DFT results

Co3Pd [P63/mmc], (0001) surface, 8.2 Å film by PBEsol+SOC -> work function 5.04 eV
(11-20) ZrNb3Al2C2 surface [P3m1], 4.7 Å slab by HSE06 -> work function 3.66 eV
Ca5Ag4Zn, (101) film, about 7 Å thick ({510} on the underlying cubic axes), with Cu for the outermost Ag by N12 -> work function 2.98 eV
(001) WSi surface [P4/nmm], 11.2 Å slab by HSE06 -> work function 4.22 eV
(001) layered perovskite Sr2RuO4 surface, 6.3 Å slab by vdW-DF-cx -> work function 2.22 eV
(110) Ti3GaC surface [C2/m], 8.9 Å slab by PBEsol -> work function 3.11 eV
(100) Al5P3As2 surface [C2], 4.4 Å slab by PBEsol -> work function 4.79 eV
(100) SrCa2Zn2 surface [Cmmm], 8.8 Å slab by PBEsol -> work function 2.86 eV
Au2Al, slab model of the (001) surface, approx. thickness 11 Å, Zn instead of the outermost Au by r2SCAN -> work function 4.08 eV
InAuZrTe3, slab model of the (010) surface, ~8 Å thick, indexed on the ordered crystal's axes, outermost In replaced by Ag by r2SCAN -> work function 4.25 eV
(10-10) MnCoGe surface [P-62m], 21.0 Å slab by PBEsol -> work function 4.42 eV
(110) VPd surface [Pnma], 5.9 Å slab by PBEsol -> work function 4.60 eV
(10-10) Ti2Ni3Cu3 surface [R32], 5.9 Å slab by SOGGA -> work function 4.35 eV
(110) ScIrCoIn surface [F-43m], 4.4 Å slab by vdW-DF -> work function 3.51 eV
(001) ZrPtGa2 surface [Pnma], 4.9 Å slab by r²SCAN+SOC -> work function 4.46 eV
(010) Y3Ru2Ge4 surface [C2/m], 8.6 Å slab by N12 -> work function 3.51 eV